Computed values

At the PBEsol level, cubic ZrMnCoGe [F-43m] ((001)-plane biaxial strain: -3%) (remark: without LO-TO splitting) shows a highest optical phonon frequency at Γ of 265 cm^-1.

At the r²SCAN level, hexagonal Zr2AgAuZn2 [P-6m2] (at p = 2.5 GPa) (remark: without LO-TO splitting) shows a highest optical phonon frequency at Γ of 232 cm^-1.

According to Stillinger-Weber (force field), trigonal HgZn3S3Se [P3m1] (remark: without LO-TO splitting) has a highest optical phonon frequency at Γ of 454 cm^-1.

At the PBEsol level, MgY2Sc [P4/mmm] (remark: doubtful: it relaxed to a cell whose proportions differ from the given one's by over 8%; without LO-TO splitting) shows a highest optical phonon frequency at Γ of 218 cm^-1.